{"compound": "La3CuAs2Te2", "space_group": "Fdd2", "method": "DFT (r2SCAN)", "density [g/cm³]": 6.68, "energy relative to competing phases [meV atom⁻¹]": 54, "cohesive energy (E_coh) [eV per atom]": 4.76}